| Crystal | Space group | System | Functional | Remark | Result |
|---|---|---|---|---|---|
| AgCuSn intermetallic | I4/mmm, tetragonal | - | BEEF-vdW | - | density of states within about 0.2 eV of the Fermi level 0.318 states/eV per atom |
| Au1 Ba2 N1 | #160 | - | PBEsol | doubtful | mean electron effective mass 0.24 m_e |
| MnAsSe<sub>4</sub> | C2/m, monoclinic | - | HSE06 | - | density of states within about 0.2 eV of the Fermi level 0.255 states/eV per atom; spin polarisation near the Fermi level -5.76 %; largest spin moment on one atom 3.674 μB |
| Ta<sub>2</sub>RuFe<sub>3</sub> intermetallic | P6<sub>3</sub>/mmc, hexagonal | Ru<sub>Fe</sub><sup>0</sup> defect, 36-atom supercell, elemental reference states | r2SCAN+rVV10 | doubtful: it includes the strain energy of another functional's geometry | formation energy -0.25 eV |